DFT results

compound & symmetry & system & theory & remark & result \\
\hline
Ni$_{2}$CoTe$_{2}$ & Ibam, orthorhombic & - & r2SCAN meta-GGA & - & Ni 3d contribution to N(E$_{F}$) in states per eV per Ni atom 0.52; Co 3d contribution to N(E$_{F}$) in states per eV per Co atom 0.56; Te 5s contribution to N(E$_{F}$) in states per eV per Te atom 0.021; Te 5p contribution to N(E$_{F}$) in states per eV per Te atom 0.24 \\
Na$_{5}$AuO$_{2}$Se & P4/mmm, tetragonal & - & r2SCAN meta-GGA & - & avg. Bader vol. (Na) 9.8 Å^3; avg. Bader vol. (Au) 42.2 Å^3; avg. Bader vol. (O) 17.4 Å^3; avg. Bader vol. (Se) 48.4 Å^3 \\
Sr$_{8}$RhPdAu$_{2}$ & P2/m, monoclinic & - & r2SCAN meta-GGA & - & shortest Sr–Rh bond length 2.96 Å; shortest Sr–Pd bond length 3.03 Å; shortest Sr–Au bond length 3.12 Å \\
La2MgPt3Ga4 & P-4m2 & - & r2SCAN meta-GGA & - & La 5d contribution to N(E$_{F}$) in states per eV per La atom 0.80; La 4f contribution to N(E$_{F}$) in states per eV per La atom 0.081; Pt 5d contribution to N(E$_{F}$) in states per eV per Pt atom 0.28; Ga 4s contribution to N(E$_{F}$) in states per eV per Ga atom 0.032; Ga 4p contribution to N(E$_{F}$) in states per eV per Ga atom 0.57 \\
Mg4SnSi & P4/mmm & - & r2SCAN shifted to the HSE06 gap + spin-orbit coupling & - & n$_{o}$(589 nm) 5.14; real part of the refractive index for E ∥ c at 589 nm 5.29 \\
YTiSi$_{3}$ & P6$_{3}$/mmc, hexagonal & - & r2SCAN meta-GGA & - & plasma frequency 3.21 eV; rms electron group velocity at E$_{F}$ 5.40 ×10⁵ m/s; bulk resistivity × electron mean free path 27.8 ×10⁻¹⁶ Ω m²; lowest plasma frequency ω$_{p}$ 3.12 eV; highest plasma frequency ω$_{p}$ in any direction 3.39 eV; ρλ product along the best axis 26.3 ×10⁻¹⁶ Ω m² \\
Tl$_{3}$LaSb$_{2}$Se$_{6}$ & C2/m, monoclinic & antimony-121 Mössbauer spectra & r2SCAN+rVV10 & - & Sb isomer shift relative to InSb -7.85 mm/s; Sb Mössbauer quadrupole coupling constant e²qQ 0.91 mm/s; main component V$_{zz}$ of the EFG tensor at Sb -2.07 ×10²¹ V/m²; antimony electric field gradient (EFG) asymmetry parameter 0.34 \\
LaCuSe$_{2}$ & P2/m, monoclinic & - & r2SCAN+rVV10 & - & average partial charge on lanthanum by Bader partitioning 1.77 e; average partial charge on copper by Bader partitioning 0.37 e; average partial charge on selenium by Bader partitioning -1.07 e \\
Nb$_{4}$RuPt$_{3}$ & Pmmm, orthorhombic & - & r2SCAN meta-GGA & - & N(E$_{F}$) 0.72 per eV per atom \\
C$_{12}$H$_{12}$Br$_{2}$CdN$_{4}$O$_{6}$ & Fdd2, orthorhombic & - & r2SCAN+rVV10 shifted to the HSE06 gap & - & refractive index n$_{a}$ at 589 nm 1.91; refractive index for 589 nm light polarised parallel to the b-axis 2.25; real part of the refractive index for E ∥ c at 589 nm 1.79 \\
NaGe (sodium monogermanide) & P2$_{1}$/c, monoclinic & - & HSE06 hybrid DFT & - & calculated smallest direct gap 1.24 eV; calculated energy gap including spin-orbit interaction 1.24 eV \\
Li$_{3}$Cd$_{2}$IrO$_{6}$ & C2/m, monoclinic & - & r2SCAN meta-GGA & - & N(E$_{F}$) 0.15 per eV per atom \\
SrCuVTe3 & P21/m & - & r2SCAN+rVV10 & - & mean atomic volume 27 Å^3/atom \\
Mg$_{6}$ZnMnO$_{8}$ & P4/mmm, tetragonal & - & r2SCAN+U shifted to the HSE06 gap & - & zero-frequency electronic refractive index 1.79; ε$_{∞}$ 3.21; real part of the complex refractive index at 589 nm 1.82; long-wavelength birefringence 0.017; 589 nm birefringence 0.020; Abbe number 46 \\
RhAu$_{5}$ & Amm2, orthorhombic & - & r2SCAN meta-GGA & - & plasma frequency 5.05 eV; rms electron group velocity at E$_{F}$ 6.08 ×10⁵ m/s; bulk resistivity × electron mean free path 12.7 ×10⁻¹⁶ Ω m²; lowest plasma frequency ω$_{p}$ 4.16 eV; highest plasma frequency ω$_{p}$ in any direction 5.94 eV; ρλ product along the best axis 9.21 ×10⁻¹⁶ Ω m² \\
Ti$_{5}$PdPt$_{4}$ & P4/mmm, tetragonal & - & r2SCAN meta-GGA & - & shear modulus G 91.8 GPa; E 239 GPa; lateral contraction ratio ν 0.30; ρ$_{calc}$ 12.2 g/cm3; bulk modulus −V(∂P/∂V) 200 GPa; Ranganathan–Ostoja-Starzewski anisotropy index 0.84 \\
Fe$_{2}$Ni$_{3}$Ga & P-3m1, trigonal & - & r2SCAN meta-GGA & - & shortest Fe–Ni bond length 2.39 Å; shortest Ni–Ga bond length 2.46 Å \\
PmPaSe$_{4}$ & C2/m, monoclinic & - & r2SCAN+rVV10 shifted to the HSE06 gap & - & zero-frequency electronic refractive index 2.60; ε$_{∞}$ 6.76; real part of the complex refractive index at 589 nm 2.97; long-wavelength birefringence 0.377; 589 nm birefringence 0.613; direct absorption edge (α = 1 μm⁻¹) 2.18 eV \\
Ti3MnGa2C2 & P3m1 & - & r2SCAN meta-GGA & - & heat of formation -0.7 eV atom⁻¹ \\
CsTl2AlF6 & R-3m & - & r2SCAN meta-GGA & - & m$_{e}$* (∥ ab) 0.61 mₑ; electron m* (∥ c) 0.65 mₑ \\
Ba$_{5}$Nd$_{8}$Mn$_{4}$O$_{21}$ & I4/m, tetragonal & - & r2SCAN+U & 4f levels left out; 4f moments left out & pressure derivative of the band gap -34.9 meV/GPa; calculated V(dE_g/dV) 4.00 eV; calculated rate of change of the minimum vertical gap with the natural logarithm of volume 4.01 eV; logarithmic derivative of the magnetic moment with respect to volume 0.05; bulk modulus −V(∂P/∂V) 114 GPa \\
Ca3Pt7Ga2 & R-3m & - & r2SCAN meta-GGA & - & bulk modulus B$_{0}$ 143 GPa \\
BaRhIrGe$_{2}$ & I-4m2, tetragonal & - & r2SCAN meta-GGA & - & number of electrons in occupied 5p states per Ba atom 6.0; barycentre of the filled part of the Ba 5p band referenced to the Fermi energy -13.84 eV; number of electrons in occupied 4d states per Rh atom 8.4; barycentre of the filled part of the Rh 4d band referenced to the Fermi energy -2.91 eV; number of electrons in occupied 5d states per Ir atom 8.1; barycentre of the filled part of the Ir 5d band referenced to the Fermi energy -3.14 eV \\
CmPoBr & P4/nmm, tetragonal & - & r2SCAN+rVV10 & - & average Bader charge of Cm 1.71 e; average partial charge on polonium by Bader partitioning -0.99 e; average partial charge on bromine by Bader partitioning -0.71 e \\